Calculated properties

| formula | space group | case | functional | remark | isotropic ¹¹⁹Sn hyperfine coupling a [MHz] | axial ¹¹⁹Sn hyperfine coupling b (A∥ = a + 2b) [MHz] |
|---|---|---|---|---|---|---|
| rutile tin(IV) oxide | P4₂/mnm | Cr substituting for Sn (Cr_{Sn}), charge +2, spin 1, about C2v symmetry, nucleus: Sn with 6 O at 2.05 to 2.13 Å, 3.16 Å from the atom with the most spin, mean of 2 alike | PBEsol on HSE06 geometries | the isotropic part lacks core polarization | -390 | -7.24 |